Computed values

formula  space group  method  DD-r2SCANH minimum direct gap minus fundamental gap [eV]
Pb₂O(TeO₃)  C2/m, No. 12  DD-r²SCANH with spin-orbit coupling  0.18